Simulation summary

a free-standing (001) film of 6 cation layers cut from monoclinic (P21/c) HfO2, 2×1 cell, bare, doped with 2 In for Hf and 1 O vacancy per 53 Å² cell, dopants in the second cation layer by r2SCAN on r2SCAN+rVV10 geometries (remark: not checked against measurements) => dopant solution energy per In atom, bixbyite In2O3 consumed and monoclinic HfO2 released 0.910 eV per In, E_vac offset change vs. undoped film (dopant-side face − far face) 0.37 eV